First-principles data

DFT-PBEsol gives C3OS4Sc8 in R-3m (wavelength: 633, thickness: 10) a redness (a*) of -2, a colour coordinate b* of 5, a C*ab of 5, a flat-surface solar absorptance of 61 %, a T_vis (daylight, 10 nm thick film) of 41 % and a width of the hyperbolic energy window of 0.00 eV.

DFT-PBEsol predicts that the strontium hafnium nitride SrHf3N4 in P63/mmc (wavelength: 633, thickness: 10) has a redness (a*) of 36, a colour coordinate b* of 40, a C*ab of 54, a flat-surface solar absorptance of 40 %, a T_vis (daylight, 10 nm thick film) of 82 % and a width of the hyperbolic energy window of 0.08 eV.

DFT-r2SCAN predicts that Ba6Ti7Ta9O42 in P3 (wavelength: 633, thickness: 10) has a redness (a*) of 0.00, a colour coordinate b* of -3, a C*ab of 3, a flat-surface solar absorptance of 86 %, a T_vis (daylight, 10 nm thick film) of 93 % and a width of the hyperbolic energy window of 0.00 eV.

DFT-PBEsol gives RbOs2O6 in Fd-3m (wavelength: 633, thickness: 10) a redness (a*) of 71, a colour coordinate b* of -7, a C*ab of 71, a flat-surface solar absorptance of 38 %, a T_vis (daylight, 10 nm thick film) of 86 % and a width of the hyperbolic energy window of 0.00 eV.

DFT-PBEsol gives the calcium nitride Ca3N in P63/mcm (wavelength: 1064, thickness: 10) a redness (a*) of 15, a colour coordinate b* of 10, a C*ab of 18, a flat-surface solar absorptance of 50 %, a T_vis (daylight, 10 nm thick film) of 78 % and a width of the hyperbolic energy window of 0.00 eV.

DFT-PBEsol predicts that intermetallic Sr5Hg2 in C2/c (wavelength: 555, thickness: 200) has a redness (a*) of -2, a colour coordinate b* of 4, a C*ab of 5, a flat-surface solar absorptance of 35 %, a T_vis (daylight, 200 nm thick film) of 0.00 % and a width of the hyperbolic energy window of 0.00 eV.

DFT-PBEsol gives the sodium boride NaB6 in Pm-3m (wavelength: 800, thickness: 10) a redness (a*) of 67, a colour coordinate b* of 29, a C*ab of 73, a flat-surface solar absorptance of 38 %, a T_vis (daylight, 10 nm thick film) of 96 % and a width of the hyperbolic energy window of 0.00 eV.

DFT-PBEsol gives the potassium tantalum sulfide KTa3S6 in P-62m (wavelength: 555, thickness: 200) a redness (a*) of -2, a colour coordinate b* of -8, a C*ab of 9, a flat-surface solar absorptance of 73 %, a T_vis (daylight, 200 nm thick film) of 28 % and a width of the hyperbolic energy window of 0.69 eV.

DFT-PBEsol gives the calcium yttrium oxide CaY2O2 in I4/mmm (wavelength: 1550, thickness: 10) a redness (a*) of 15, a colour coordinate b* of 55, a C*ab of 57, a flat-surface solar absorptance of 53 %, a T_vis (daylight, 10 nm thick film) of 84 % and a width of the hyperbolic energy window of 0.05 eV.

DFT-PBEsol predicts that Li2PdGe in F-43m (wavelength: 633, thickness: 10) has a redness (a*) of -6, a colour coordinate b* of 47, a C*ab of 47, a flat-surface solar absorptance of 21 %, a T_vis (daylight, 10 nm thick film) of 71 % and a width of the hyperbolic energy window of 0.00 eV.

DFT-PBEsol gives the scandium titanium nitride Sc4TiN5 in I4/m (wavelength: 555, thickness: 200) a redness (a*) of 1, a colour coordinate b* of -4, a C*ab of 4, a flat-surface solar absorptance of 60 %, a T_vis (daylight, 200 nm thick film) of 1 % and a width of the hyperbolic energy window of 0.00 eV.

DFT-r2SCAN gives the yttrium bismuth telluride Y3Bi2Te in Immm (wavelength: 1550, thickness: 10) a redness (a*) of -1, a colour coordinate b* of -2, a C*ab of 2, a flat-surface solar absorptance of 62 %, a T_vis (daylight, 10 nm thick film) of 39 % and a width of the hyperbolic energy window of 0.00 eV.

DFT-PBEsol gives BaBiO3 in Pm-3m (wavelength: 633, thickness: 10) a redness (a*) of -9, a colour coordinate b* of -16, a C*ab of 18, a flat-surface solar absorptance of 56 %, a T_vis (daylight, 10 nm thick film) of 90 % and a width of the hyperbolic energy window of 0.00 eV.